[DFT (PBE)] (11-20) rhombohedral NiRuGe4 surface [R-3m], 8.1 Å thick (remark: doubtful: it includes the strain energy of another functional's geometry): surface energy = 0.87 J/m2
[r2SCAN+D3(BJ)-ATM] (110) tetragonal BSbO4 surface [I41/amd], 4.4 Å thick: surface energy = 1.49 J/m2
[DFT (PBEsol)] (001) B33 NiZr surface, 6.1 Å thick (remark: doubtful: it includes the strain energy of another functional's geometry): surface energy = 2.39 J/m2
[DFT (PBEsol)] CdZnSSe [P3m1], (11-20) surface, 6.1 Å film: surface energy = 0.39 J/m2
[DFT (PBEsol)] (100) monoclinic CuNi surface [C2/m], 12.1 Å thick: surface energy = 1.99 J/m2
[AM05] (0001) beta-Si3N4 surface [P63/m], 4.4 Å thick (remark: doubtful: it includes the strain energy of another functional's geometry): surface energy = 3.05 J/m2; vs experimental value: Si3N4 (phase not stated): mean surface energy = 1.8 J/m² (clean powder surface)
[PET-MAD-S 1.6 (machine-learned potential)] (11-20) rhombohedral ordered In0.5Ga0.5N surface [R-3m], 9.4 Å thick: surface energy = 1.58 J/m2
[DFT-LDA] RhRu2 [P-3m1], (10-11) surface, 11.0 Å film: surface energy = 3.65 J/m2